Cs₅TcO₄Cl₂ (Amm2, no. 38)
functional: r²SCAN+rVV10
closest Tc–O contact distance: 1.83 angstrom
closest Cs–O contact distance: 2.93 angstrom
closest Cs–Cl contact distance: 3.29 angstrom